We ran r2SCAN+rVV10 on a (1 0 1)-oriented surface of AgAs2P (I-42d, no. 122) (remark: may be polar) and found that its surface energy is 0.54 J/m².